At the DD-RSH-CAM level, a F atom occupying an O lattice site (FO) in palladium dinitrate (Pd(NO3)2) in No. 14 (on the 4e position, fractional coordinates 0.03, 0.19, 0.21) (remark: further charges may be stable) shows an acceptor level (0/-) above Ev of 3.31 eV and an acceptor level (0/-) below Ec of 2.69 eV.
At the r²SCAN with HSE06 band edges level, an Y vacancy (VY) in X1 phase yttrium monosilicate (on the 4e position, fractional coordinates 0.03, 0.13, 0.23) shows a 300 K emission peak width (FWHM) for capture of a CBM electron by the -2 charge state of 0.73 eV.